Simulation summary

r2SCAN + Landauer transport run on interstitial C impurity at an asymmetric Σ27 grain boundary in fcc Cu, (1 -4 1)/(-11 -4 5), misorientation 35.4°, site ranked 35 of 65 from the most stable by a learned potential, 1.23 solute atoms per nm² (remark: this method missed its lab check on pure metals' clean boundaries) finished: excess specific resistance relative to the clean boundary = 0.147 fΩ m², Sharvin-corrected specific resistance = 0.314 fΩ m², average electron reflection coefficient = 26.2 %, area-normalized Landauer conductance = 0.8343 ×10¹⁵ S/m²
r2SCAN + Landauer transport run on Mn substituting for Al at the Σ3 (111)[1-10] symmetric tilt grain boundary in CsCl-type RuAl, 3.24 solute atoms per nm² (remark: this method missed its lab check on pure metals' clean boundaries; the solute hardly binds there; the solute's site lies off the boundary plane; what a magnetic solute adds depends strongly on the functional; may not be converged) finished: excess specific resistance relative to the clean boundary = 0.21 fΩ m², Sharvin-corrected specific resistance = 1.71 fΩ m², average electron reflection coefficient = 70.4 %, area-normalized Landauer conductance = 0.4113 ×10¹⁵ S/m²
PBEsol + Landauer transport run on Cu at the Σ5 (210)[001] symmetric tilt grain boundary in bcc Mo, substituting for Mo, 1.13 solute atoms per nm² (remark: the same calculation in r2SCAN missed its lab check on pure metals' clean boundaries; may not be converged) finished: excess specific resistance relative to the clean boundary = -0.034 fΩ m², Sharvin-corrected specific resistance = 0.874 fΩ m², average electron reflection coefficient = 52.3 %, area-normalized Landauer conductance = 0.5979 ×10¹⁵ S/m²
PBEsol + Landauer transport run on N at an asymmetric GB (misorientation angle 70°, planes (10 -6 -4 1)/(8 -6 -2 -9)) in Ru (hcp), lowest arrangement found, 3.97 solute atoms per nm² (remark: the same calculation in r2SCAN missed its lab check on pure metals' clean boundaries; the solute changed the boundary's structure; a lower structure may exist) finished: excess specific resistance relative to the clean boundary = 0.078 fΩ m², Sharvin-corrected specific resistance = 0.841 fΩ m², ⟨R⟩ for electrons impinging from the (10 -6 -4 1) grain = 54.1 %, ⟨R⟩ for electrons impinging from the (8 -6 -2 -9) grain = 59.7 %, area-normalized Landauer conductance = 0.6767 ×10¹⁵ S/m²
PBEsol + Landauer transport run on CsCl-type NiAl bicrystal with S-for-Ni substitution at its Σ5 (310)[001] symmetric tilt boundary, 3.86 solute atoms per nm² (remark: the same calculation in r2SCAN missed its lab check on pure metals' clean boundaries; may not be converged) finished: excess specific resistance relative to the clean boundary = 0.698 fΩ m², Sharvin-corrected specific resistance = 1.25 fΩ m², average electron reflection coefficient = 55.8 %, area-normalized Landauer conductance = 0.4447 ×10¹⁵ S/m²